First-principles data

## CdI2-type MgI₂, +2.4% biaxial strain in the (0001) plane, other dimensions held
LDA results
calculated band gap: 3.20 eV